Task: estimate the sX-LDA result for Ge2Si (I41/amd).
Answer: calculated smallest direct gap 0.714 eV

Task: estimate the HSEsol result for 2H-ZnSe.
Answer: calculated smallest direct gap 2.317 eV
In experiments on it, the band gap is 2.8 eV (wurtzite).

Task: estimate the HISS result for β-As2Te3 ((0001)-plane biaxial strain: +1.6%, cell clamped out of plane).
Answer: calculated smallest direct gap 0.596 eV
As measured, unstrained As2Te3 (C2/m) has a band gap of 1.0 eV (298 K).

Q: What does DD-PBE0 give for Mg3N2 (R-3c) (ε_[0001] = +0.5%, uniaxial)?
A: The calculated smallest direct gap is 2.382 eV.
As measured, unstrained Mg3N2 (anti-bixbyite, Ia-3) has a band gap of 2.8 eV.